Calculated properties

scalar-relativistic r²SCAN predicts that an isolated pair of neutral Na and Sn atoms (lowest electronic state found, the interaction energy over the bare nuclei's repulsion) (remark: not checked against measurements) has a screening function φ(2 Å) of 0.000353, a screening function φ(2.2 Å) of -1.07e-05 and a screening function φ(2.4 Å) of -0.000248.